* near-interface oxygen vacancy in a-ZrO2/a-SiO2, interface 2, depth 0.3 Å into a-SiO2, CN(Si) = 1, CN(Zr) = 2: DFT-HSE06 (remark: one site in one model; a metastable level; this method missed its lab check; includes rebonding) vertical level above valence band of amorphous ZrO2 (charge +1 to 0) 4.77 eV, relaxation energy after the vertical transition (charge +1 to 0) 1.66 eV, vertical level above valence band of amorphous ZrO2 (charge 0 to +1) 1.34 eV, relaxation energy after the vertical transition (charge 0 to +1) 1.77 eV, mass-weighted displacement ΔQ between the charge states (+1/0) 5.6 amu^½ Å
* interstitial O near the interface of amorphous ZrO2 on amorphous Al2O3, 2.6 Å into the amorphous Al2O3 from interface 2, bonded to 2 Al + 1 O at charge +2, bonded to 3 Al at charge -2: DFT-HSE06 (remark: one site in one model; a metastable level; the glass itself may hold the carrier; this method missed its lab check; includes rebonding) vertical level above valence band of amorphous ZrO2 (charge +1 to 0) 3.08 eV, relaxation energy after the vertical transition (charge +1 to 0) 2.24 eV, mass-weighted displacement ΔQ between the charge states (+1/0) 7.9 amu^½ Å